Computed values

Compound & Symmetry & Method & Remark & CBM effective mass [mₑ] \\
\hline
MgPb$_{3}$S$_{4}$ & Cmmm & DFT (r2SCAN) & doubtful & 0.21 \\